Task: estimate the LAK on r²SCAN geometries result for an O atom (bonded to 1 In and 2 Zn; 3.43 Å from the defect) at an O vacancy (charge 0; the missing O was bonded to 1 In, 1 Ga and 1 Zn; nearest metals In at 1.5 Å, Zn at 1.7 Å, Ga at 2.7 Å, Zn at 2.9 Å and Zn at 3.5 Å) in low-density a-InGaZnO4 (ρ = 4.75 g/cm³) (remark: such values missed their lab check; a learned potential made the glass; includes a lasting rearrangement of the glass; the sign means little, as η is near 1).
Answer: oxygen-17 quadrupolar coupling C_Q 4.39 MHz

Task: estimate the HSE06 on r²SCAN geometries result for an O atom (bonded to 1 In, 1 Ga and 2 Zn at 1.95 to 2.24 Å) in non-crystalline In–Ga–Zn oxide with [In]:[Ga]:[Zn] = 3:1:2 (defect-free, quenched sample 2) (remark: such values missed their lab check; a learned potential made the glass).
Answer: oxygen-17 quadrupolar coupling C_Q 1.42 MHz

Q: What does HSE06 on r²SCAN geometries give for an O atom (bonded to 3 In and 1 Zn; 3.04 Å from the defect) at interstitial H (charge +1; as a hydroxyl; nearest metals In at 2.4 Å, In at 2.6 Å, Ga at 2.6 Å, Ga at 2.6 Å and Zn at 2.7 Å) in amorphous In-Ga-Zn oxide (In:Ga:Zn = 3:2:1) (remark: such values missed their lab check; a learned potential made the glass)?
A: The oxygen-17 quadrupolar coupling C_Q is 1.97 MHz.

Q: What does r²SCAN give for an O atom (bonded to 2 Ga and 1 Zn; 3.46 Å from the defect) at interstitial H (charge +1; as a hydroxyl; nearest metals Zn at 2.4 Å, Zn at 2.6 Å, Zn at 2.6 Å, Zn at 3.0 Å and Ga at 3.0 Å) in amorphous Ga-Zn oxide (Ga:Zn = 1:5) (remark: such values missed their lab check; a learned potential made the glass)?
A: The oxygen-17 quadrupolar coupling C_Q is 5.20 MHz and the EFG tensor asymmetry is 0.78.